First-principles data

DD-r2SCANH predicts that post-perovskite magnesium metasilicate (uniaxial strain ∥ [010]: +2%) has a theoretical band-gap energy of 8.78 eV. In the lab, unstrained MgSiO3 (enstatite, Pbca) shows a band gap of 8.8 eV (300 K, normal-incidence specular reflectance). PBEsol+U+SOC predicts that Cu2CdSiSe4 (I-42m) has a theoretical band-gap energy of 0.79 eV.